Computed values

bixbyite indium oxide in Ia-3, nearest-neighbor V_In–F_O pair, on the In site with 6 O neighbours at a mean 2.19 Å, net spin 1 μB at charge +1 and 0 μB at charge 0 | DD-r2SCAN (remark: one charge is never the lowest (negative U); such barriers missed their lab check, and real ones can be far lower) | classical capture barrier from the configuration-coordinate curves (electron capture at charge +1): 0.02 eV | Marcus capture barrier (electron capture at charge +1): 0.02 eV
otherwise clean InP(001)-2×4, mixed-dimer model, reaction AsH2C(CH3)3(g) + Cl* → AsHC(CH3)3* + HCl(g) (exchange with a surface group; the molecule's H atom bonds to the surface group's Cl atom, and the rest of the molecule stays on the surface) at a surface In atom, a neighbouring P bears H, 2.77 nm² cell | r2SCAN+rVV10 (remark: not checked against measurements; a higher saddle may lie on the way; the barrier may be largely the molecule's release from another site) | activation barrier (from the adsorbed state): 1.80 eV | transition-state energy (relative to the separated reactants): 0.86 eV | reverse barrier (from the adsorbed products): 0.08 eV | overall barrier (largest rise from any state to a later one, desorption included): 1.95 eV